DFT-PBE predicts that a Sn dopant on an Al site (site 4 of 5) in trigonal Al10NbTa (#149) (x_Sn = 2.5%) (remark: doubtful) has a mean density of states in a window of roughly ±0.4 eV centred on EF of 0.422 states/eV per atom.
DFT (r2SCAN) gives InBP2 (R3m) (remark: doubtful: the average over energy may be far from the value at the Fermi level itself, and can even change the other way) a mean density of states in a window of roughly ±0.4 eV centred on EF of 0.051 states/eV per atom.
DFT-PBE predicts that monoclinic ZrHfN2 (#6) has a mean density of states in a window of roughly ±0.4 eV centred on EF of 0.307 states/eV per atom.
DFT-PBEsol predicts that a neutral Bi-on-Ga antisite in GaAlBi2 (P3m1) (36-atom cell) has a mean density of states in a window of roughly ±0.4 eV centred on EF of 0.138 states/eV per atom.
PBEsol+D3(BJ) gives a Se dopant on an As site (next to 3 Al and 3 Ga) in monoclinic Al3GaAs4 (#12) (biaxial ε∥ = -1.2% on (11-20), 25% Se) (remark: doubtful) a mean density of states in a window of roughly ±0.4 eV centred on EF of 0.182 states/eV per atom.
DFT-PBEsol predicts that monoclinic NiPtIr2Si4 (#6) has a mean density of states in a window of roughly ±0.4 eV centred on EF of 0.241 states/eV per atom.
revPBE predicts that CrTiS4 (Cmmm) has a mean density of states in a window of roughly ±0.4 eV centred on EF of 0.434 states/eV per atom, a spin polarization near the Fermi level of 68.35 % and a largest single-site spin moment (m_max) of 2.334 μB.
DFT (r2SCAN) gives hexagonal CuNaAs (#194) (remark: doubtful) a mean density of states in a window of roughly ±0.4 eV centred on EF of 0.466 states/eV per atom.
PW91 predicts that cubic VTa (#221) has a mean density of states in a window of roughly ±0.4 eV centred on EF of 1.528 states/eV per atom, an orientationally averaged unscreened plasma frequency of 8.396 eV and a product of resistivity and electron mean free path, averaged over directions of 3.760 10⁻¹⁶ Ω m².
DFT-PBEsol predicts that monoclinic AlAu (#11) has a mean density of states in a window of roughly ±0.4 eV centred on EF of 0.261 states/eV per atom.
r2SCAN+rVV10 predicts that a neutral Hf vacancy defect (site 3 of 3) in trigonal NbHf5C6 (#164) (48-atom simulation cell) has a mean density of states in a window of roughly ±0.4 eV centred on EF of 0.196 states/eV per atom.
DFT (LDA) gives cubic CuFe3 (#221) a mean density of states in a window of roughly ±0.4 eV centred on EF of 1.026 states/eV per atom, a spin polarization near the Fermi level of 12.27 % and a largest single-site spin moment (m_max) of 1.714 μB.
DFT-PBEsol predicts that a Pb dopant on an Al site (site 2 of 3) in trigonal Al5InAs6 (#164) (x_Pb = 20%) has a mean density of states in a window of roughly ±0.4 eV centred on EF of 0.347 states/eV per atom.
DFT (r2SCAN) predicts that a N dopant on an O site (site 6 of 8) in monoclinic MoTiW2O8 (#8) (x_N = 12.5%) has a mean density of states in a window of roughly ±0.4 eV centred on EF of 0.163 states/eV per atom.
DFT (LDA) predicts that NbSi3C4 (P3m1) has a mean density of states in a window of roughly ±0.4 eV centred on EF of 0.316 states/eV per atom.
r2SCAN+rVV10 gives rhombohedral Ga2In3Sb5 (#160) (remark: doubtful) a mean density of states in a window of roughly ±0.4 eV centred on EF of 0.034 states/eV per atom.
DFT-PBE predicts that P substituting for N in WMoN2 (P63/mmc) (1 in 16) has a mean density of states in a window of roughly ±0.4 eV centred on EF of 0.395 states/eV per atom.
GFN1-xTB (tight binding) predicts that F substituting for S (next to 3 Mo) in TiMoS2Se2 (P3m1) (1 in 8) (remark: doubtful: it relaxed to a cell whose proportions differ from the given one's by over 8%) has a mean density of states in a window of roughly ±0.4 eV centred on EF of 0.430 states/eV per atom.
DFT-PBE predicts that an Al dopant on a Si site (site 3 of 4) in monoclinic NiPt2TiSi4 (#6) (x_Al = 25%) has a mean density of states in a window of roughly ±0.4 eV centred on EF of 0.471 states/eV per atom.
GFN1-xTB (tight binding) gives cubic Si4Ge3C (#215) a mean density of states in a window of roughly ±0.4 eV centred on EF of 0.168 states/eV per atom and a mixing enthalpy with respect to F-43m SiGe and F-43m SiC of 138.2 meV atom⁻¹.
DFT-PBE predicts that a Ga dopant on a Sn site in a sheet of CuSnO2 (x_Ga = 11.1%) has a mean density of states in a window of roughly ±0.4 eV centred on EF of 0.234 states/eV per atom.
DFT (r2SCAN) gives HfZrNbN3 (I4mm) (remark: doubtful) a mean density of states in a window of roughly ±0.4 eV centred on EF of 0.299 states/eV per atom.
PBE+D3(BJ) gives trigonal Nb4S5Se3 (#156) (remark: doubtful: the average over energy may be far from the value at the Fermi level itself, and can even change the other way) a mean density of states in a window of roughly ±0.4 eV centred on EF of 0.696 states/eV per atom.
SCAN gives a neutral Cu vacancy defect in hexagonal CuSrP (#194) (24-atom simulation cell) a mean density of states in a window of roughly ±0.4 eV centred on EF of 0.153 states/eV per atom.
vdW-DF gives a Si dopant on an As site in tetragonal RhLaAs (#109) (x_Si = 25%) a mean density of states in a window of roughly ±0.4 eV centred on EF of 0.568 states/eV per atom.
PBE+D3(BJ) predicts that a neutral Pb vacancy defect in cubic Pb12Ca3Sr (#229) (32-atom simulation cell) (remark: doubtful) has a mean density of states in a window of roughly ±0.4 eV centred on EF of 0.535 states/eV per atom.
WC gives a 2D slab of SbVSe4 a mean density of states in a window of roughly ±0.4 eV centred on EF of 0.530 states/eV per atom, a spin polarization near the Fermi level of 32.34 % and a largest single-site spin moment (m_max) of 0.633 μB.
PBE+D3(BJ) gives a Cl dopant on a S site (next to 3 Ta) in hexagonal WTaS4 (#187) (sublattice concentration 1/16) a mean density of states in a window of roughly ±0.4 eV centred on EF of 0.248 states/eV per atom.
revTPSS gives Pb substituting for In (next to 1 As and 3 Sb) in InGaAsSb (P3m1) (1 in 8) a mean density of states in a window of roughly ±0.4 eV centred on EF of 0.126 states/eV per atom.
DFT (r2SCAN) gives tetragonal Ni3Co3FeGe (#99) a mean density of states in a window of roughly ±0.4 eV centred on EF of 0.683 states/eV per atom, a spin polarization near the Fermi level of -55.22 % and a largest single-site spin moment (m_max) of 2.976 μB.
RPBE gives rhombohedral ZnSiAs2 (zinc silicon arsenide) (#160) a mean density of states in a window of roughly ±0.4 eV centred on EF of 0.162 states/eV per atom.
vdW-DF2 predicts that neutral B at an interstitial site in hexagonal NbTaN2 (#187) (36-atom simulation cell) (remark: doubtful) has a mean density of states in a window of roughly ±0.4 eV centred on EF of 0.196 states/eV per atom.